Simulation summary

formula, symmetry, system, theory, remark, result
KTlS3, Cmc21, +1.12% shear strain between [001] and [010], LDA, -, energy relative to the unstrained cell 0.112 meV/atom; shear stress 0.134 GPa
Y3AgAl5, P-62m, -, PBEsol, -, bulk modulus 84 GPa
AuCu5In2, "I4/mmm, tetragonal", -, r²SCAN+SOC, -, volume 14.6 Å³ per atom
Cd2SnSiP4, I-4, +2.4% biaxial strain in the (110) plane, r²SCAN, -, volume 24.1 Å³ per atom
CuYZn5, "P4/mmm, tetragonal", -, r²SCAN+rVV10+SOC, -, volume 16.9 Å³ per atom
ZnCdO2, P4/mmm, "+3.6% uniaxial strain along [001], other dimensions held", PBEsol+U, -, lowest optical phonon at the zone centre (negative if imaginary) -216.1 cm⁻¹
ordered Ba0.5Sr0.5Mg2, "F-43m, cubic", -, mBEEF, -, volume 32.7 Å³ per atom
Ga2GeSe, I-42d, -, PBEsol+D3(BJ), -, formation energy -0.23 eV per atom
ordered InP0.4As0.6, "I-4m2, tetragonal", -, PET-OMAD-S (machine-learned potential), -, formation energy -0.20 eV per atom
Au3CuScSn, "R3m, rhombohedral", -, LDA (VWN), -, density of states within about 0.4 eV of the Fermi level 0.592 states/eV per atom
Ge2PbSi, "C2/m, monoclinic", under uniaxial strain of +2% in the [010] direction, AM05, -, density of states within about 0.2 eV of the Fermi level 0.074 states/eV per atom
Fe3Se4V, "P-43m, cubic", -, r²SCAN, doubtful, lowest optical phonon at the zone centre (negative if imaginary) 64.70 cm⁻¹
LaPt4Sr, "C2/m, monoclinic", -, SevenNet-0 (machine-learned potential), doubtful: it relaxed to a cell whose proportions differ from the given one's by over 8%, volume 23.6 Å³ per atom
BiLu2O6Sb, "R3, rhombohedral", (0001) in-plane biaxial strain of -0.5%, MS-B86bl, -, "energy relative to the unstrained cell 0.568 meV/atom; mean in-plane stress, positive in tension -0.579 GPa"
CdPb3Te4, "Pmmm, orthorhombic", -, HSE06, doubtful: the gap is so narrow that the bands may be crossed or inverted, calculated band gap 0.11 eV
BeSeTeZn, "Pmm2, orthorhombic", under uniaxial strain of +3.6% in the [001] direction, SCAN, -, volume 22.6 Å³ per atom
Mo2Ta2V, "R-3m, rhombohedral", -, HISS, without LO-TO splitting, highest zone-center phonon frequency 239 cm⁻¹
Al2As2In4NSb3, "Pm, monoclinic", -, PBEsol, -, transverse speed of sound in a polycrystal 2.154 km/s; elastic Debye temperature 240.1 K
KHf2N3, P-3m1, -, evGW0@PBEsol, -, calculated band gap 2.73 eV
CHf6NO, "P312, trigonal", under uniaxial strain of -1.5% in the [1-100] direction, HSE06, -, volume 15.5 Å³ per atom
GaNbZn2, "P4/mmm, tetragonal", under uniaxial strain of -1.5% in the [100] direction, HSE06, -, "density of states within about 0.2 eV of the Fermi level 0.179 states/eV per atom; mean Fermi velocity 8.685 10⁵ m/s; energy relative to the unstrained cell 2.114 meV/atom; uniaxial stress, positive in tension -3.083 GPa"
Ga4HgP4Te, "R3m, rhombohedral", -, PET-OMat-S (machine-learned potential), -, formation energy -0.28 eV per atom
VTaCSe2, P3m1, -0.75% biaxial strain in the (11-20) plane, rVV10, -, volume 16.4 Å³ per atom
N5Ta4Ti, "P-6m2, hexagonal", -, r²SCAN+SOC, -, density of states within about 0.2 eV of the Fermi level 0.290 states/eV per atom